DFT (r2SCAN) run on magnesium orthotitanate (Mg2TiO4) (Pnma), (001)-oriented surface (remark: perhaps lowered by a distortion) finished: surface energy σ = 1.20 J/m2
DFT (r2SCAN) run on TaIr (P4/mmm), (111) surface finished: surface energy σ = 2.99 J/m2